{"formula": "Nb3WCN2", "sg": "Imm2", "xc": "WC", "theoretical band gap Eg [eV]": 0.00}
{"formula": "tetragonal gadolinium ditelluride (GdTe2)", "sg": "P4/nmm", "xc": "N12-SX", "total magnetic moment per atom [μB per atom]": 2.34}
{"formula": "FeTe", "sg": "P63/mmc", "xc": "r2SCAN", "ρ [g/cm3]": 7.620, "average nearest-neighbor distance ⟨dNN⟩ [Å]": 2.657, "a-axis length [Å]": 4.258, "unit-cell edge length c [Å]": 5.092, "mean distance between the iron site and the 6 closest atoms [Å]": 2.694, "measured": "a = 3.8, c = 5.65 Å (NiAs type, composition may deviate from nominal); FeTe (tetragonal, P4/nmm): density 6.8 g/cm³ (298 K)"}
{"formula": "Sr2Pt3CdSb4", "sg": "P-4m2", "xc": "r2SCAN", "atomic volume [Å³ per atom]": 24.3}
{"formula": "Ti5Al", "sg": "Cmmm", "case": "-0.8% biaxial strain in the (001) plane", "xc": "r2SCAN", "remark": "doubtful: the average over energy may be far from the value at the Fermi level itself, and can even change the other way", "average DOS within approximately ±0.2 eV of the Fermi level [states/eV per atom]": 1.185}
{"formula": "tetragonal Pt2Cu3", "sg": "I4/mmm", "xc": "r2SCAN", "average DOS within approximately ±0.2 eV of the Fermi level [states/eV per atom]": 0.468}
{"formula": "tetragonal Hf2ZrNi4As4", "sg": "I-42m", "xc": "r2SCAN", "remark": "doubtful", "hole effective mass mh* harmonically averaged over directions [m_e]": 0.960}
{"formula": "cubic Ti6IrPd", "sg": "Pm-3", "xc": "PBEsol", "average DOS within approximately ±0.2 eV of the Fermi level [states/eV per atom]": 1.385}
{"formula": "rhombohedral MgLuPd4In2", "sg": "R-3m", "xc": "MACE-MPA-0 (machine-learned potential)", "atomic volume [Å³ per atom]": 18.0}
{"formula": "Mn2Rh3Ge", "sg": "P-3m1", "case": "at 6 GPa", "xc": "MS-PBEl", "atomic volume [Å³ per atom]": 13.3}
{"formula": "hexagonal Ta2GaSi", "sg": "P6_3/mmc", "xc": "PET-OMat-S (machine-learned potential)", "stiffness matrix element C44 [GPa]": 136.4, "Poisson's ratio (Hill)": 0.251, "polycrystalline P-wave velocity [km s⁻¹]": 5.005, "vt (polycrystal) [km s⁻¹]": 2.887, "θD^el [K]": 366.1}
{"formula": "CsRb2MnO4", "sg": "I-42m", "case": "at 1 GPa", "xc": "rMS-RPBEl", "total magnetic moment per atom [μB per atom]": 0.25}